Compound & Space group & Method & Total magnetic moment per atom [μB/atom] \\
\hline
titanium cobalt germanide (TiCoGe) & P-62m, #189 & r2SCAN meta-GGA & 0.00 \\